Calculated properties

When magnesium metastannate in R-3c is calculated with GGA-PBEsol, the volume is 12 Å³ per atom.
We ran optB88-vdW on Au3TaSeTe3 in R3m and found that its formation energy per atom is -0.1 eV per atom.
We ran r2SCAN meta-GGA on CuSn2 in Pnnm and found that its formation energy per atom is 0.1 eV per atom.
We ran DD-r2SCANH on Al2STe2 in Imm2 and found that its theoretical minimum direct band gap is 3.801 eV.